compound & system & functional & density of states within about 0.2 eV of the Fermi energy [states/eV per atom] \\
\hline
orthorhombic platinum silicide(110) surface & 6.1 Å film & DFT (r2SCAN) & 0.348 \\